Simulation summary

With PBEsol+SOC, we obtain for Cs4NiO4 (C2/m) a net magnetic moment μ of 0.22 μ_B/atom.